DFT results

## otherwise unpassivated Si(001)-(2×1), reaction AsHC(CH3)3* → AsH* + H* + CH2C(CH3)2(g) (β-hydride elimination; the group's β H atom goes to a surface Si atom that is two bonds from its site) at the two atoms of one dimer (Si-AsHC(CH3)3 and Si-H), 2.36 nm² cell
transition-state theory on HSE06-D3(BJ)//r2SCAN+rVV10 results
remark: not checked against measurements; a bare dimer is flat rather than buckled in some state
common logarithm of the reaction rate constant over the barrier (s⁻¹) at T = 400 °C: 2.3
common logarithm of the reaction rate constant over the barrier (s⁻¹) at T = 600 °C: 4.8
common logarithm of the reaction rate constant over the barrier (s⁻¹) at T = 800 °C: 6.4
common logarithm of the reaction rate constant over the barrier (s⁻¹) at T = 1000 °C: 7.5